Computed values

When the KLi2AsBr6 (11-20) surface (space group No. 148) (slab thickness = 6.7 Å) is calculated with HSEsol, the ionization energy is 7.49 eV.

We ran DFT-PBEsol on RuCo4Ga3 (space group No. 123) and found that its volume is 11.5 Å³/atom.

When CdAlAsSe (space group No. 160) is calculated with DFT-r2SCAN, the bulk modulus is 63 GPa.

When Zn3BiI3 (space group No. 6) is calculated with DFT-r2SCAN, the mean electron mass is 0.11 m_e.